MnIn₂TiO₆ (space group #146) by r²SCAN+U => magnetic moment 0.50 μ_B/atom
LaRuIr₂Al₄ (space group #166) by r²SCAN => calculated band gap including spin-orbit coupling 0.00 eV
Sc₂TiZnC (space group #123) by r²SCAN => L* value 74, CIE a* 0.00, CIELAB b* -4, chroma in the CIE L*a*b* colour space 4
TlScIn₂F₆ (space group #148) by r²SCAN => In 5s electron count per atom (filled states) 1.7, indium 5s band centre (filled states only, valence band top at zero) -1.57 eV, In 5p electron count per atom (filled states) 0.5, indium 5p band centre (filled states only, valence band top at zero) -3.74 eV, F 2p electron count per atom (filled states) 5.6, fluorine 2p band centre (filled states only, valence band top at zero) -4.26 eV
HgH (space group #70) by r²SCAN+rVV10 => real part of the relative permittivity at 633 nm 5.5, imaginary part of the dielectric function at 633 nm 20
C₃H₁₁Br₃InNSi (space group #14) by HSE => calculated minimum direct band gap 4.72 eV, calculated band gap including spin-orbit coupling 4.64 eV
Na₂SnH₂F₈ (space group #12) by r²SCAN shifted to the HSE06 gap => direct optical absorption onset E_onset at 1 μm⁻¹ 8.11 eV, calculated absorption onset relative to the band gap 0.31 eV, direct optical absorption onset E_onset at 10 μm⁻¹ 8.59 eV, coefficient of direct absorption for 589 nm light 0.00 per μm, ideal PCE at 0.5 μm absorber thickness (direct transitions only) 0.0 %
Ra₂Lu(BO₃)₂Cl (space group #11) by r²SCAN => Lu 5d electron count per atom (filled states) 1.2, lutetium 5d band centre (filled states only, valence band top at zero) -3.31 eV, Lu 4f electron count per atom (filled states) 14, lutetium 4f band centre (filled states only, valence band top at zero) -1.80 eV, B 2p electron count per atom (filled states) 1.1, boron 2p band centre (filled states only, valence band top at zero) -4.08 eV
Y₂GaS (space group #63) by r²SCAN => ΔEf -1.54 eV/atom
C₄H₆N₂OS (space group #19) by HSE => calculated minimum direct band gap 4.95 eV, calculated band gap including spin-orbit coupling 4.94 eV
TlCePa2O8 (space group I-4m2) by r²SCAN => density of states at the Fermi energy including spin-orbit interaction 0.48 per eV per atom
La2RhPt4Ga3 (space group P-4m2) by r²SCAN => electronic DOS at the Fermi energy 0.68 per eV per atom
La2Rh3PtGe4 (space group P-4m2) by r²SCAN => real part of the relative permittivity at 633 nm -2.1, imaginary part of the dielectric function at 633 nm 12
Ti₃AuH₃ (space group #223) by r²SCAN => absorptive part of the interband relative permittivity at 3 eV 9.6, absorptive part of the interband relative permittivity at 5 eV 8.2
C₁₁H₁₅N₅OS₂ (space group #2) by r²SCAN+rVV10 => N 2p electron count per atom (filled states) 3.4, nitrogen 2p band centre (filled states only, valence band top at zero) -3.93 eV, S 3p electron count per atom (filled states) 3.8, sulfur 3p band centre (filled states only, valence band top at zero) -3.17 eV
Ba₄GaI₂Br (space group #10) by r²SCAN+rVV10 => σ_abs/V for a small spherical nanoparticle in water at λ = 400–700 nm 23 μm²/μm³, σ_abs/V for a small spherical nanoparticle in water at λ = 700–1350 nm 17 μm²/μm³